DFT results

HSE06 run on Cd3ZnO4 [Cmmm], neutral Zn-on-Cd antisite (site 1 of 2), 32-atom cell, from the pure elements (remark: doubtful: it includes the strain energy of another functional's geometry) finished: defect formation energy = -0.58 eV